First-principles data

With DFT (r2SCAN), we obtain for scandium replacing silicon at the carbon-core 90° Shockley partial basal dislocation in hexagonal C1 Si1 (P63mc) (4H polytype, Burgers vector 1/3⟨1-100⟩, line along ⟨11-20⟩, glide plane (0001), core structure: glide set, with the single-period reconstruction, one defect per 12.3 Å of line) (remark: not checked against measurements) a transition level above the bulk valence band (0/-1, at the core) of 0.98 eV and a transition level above the bulk valence band (0/-1, in the bulk) of 0.23 eV. With DFT (r2SCAN), we obtain for Na interstitial at a perfect basal screw dislocation in hexagonal Ga1 N1 (P63mc) (Burgers vector 1/3⟨11-20⟩, line along ⟨11-20⟩, core structure: shuffle set, in the middle of a six-membered ring, one defect per 12.7 Å of line) (remark: not checked against measurements) a transition level above the bulk valence band (+2/+1, at the core) of 0.25 eV, a transition level above the bulk valence band (+1/0, at the core) of 1.29 eV and a transition level above the bulk valence band (0/-1, at the core) of 1.73 eV. With HSE06 on r2SCAN geometries, we obtain for S on P's site at the In core of the perfect 60° dislocation in cubic In1 P1 (F-43m) (Burgers vector 1/2⟨110⟩, line along ⟨110⟩, glide plane (111), core structure: glide set, with a 5/7 ring and a single period, one defect per 16.7 Å of line) (remark: not checked against measurements; includes the potential of a charged line, which depends on the cell) a transition level above the bulk valence band (+1/0, at the core) of 1.11 eV. Calculations on O on P's site at the P core of the 30° Shockley partial in GaP (F-43m) (Burgers vector 1/6⟨112⟩, line along ⟨110⟩, glide plane (111), core structure: glide set, with its core atoms paired along the line, one defect per 15.4 Å of line) with DFT (r2SCAN) (remark: not checked against measurements) yield a transition level above the bulk valence band (+1/0, in the bulk) of 1.05 eV and a transition level above the bulk valence band (0/-1, in the bulk) of 1.20 eV.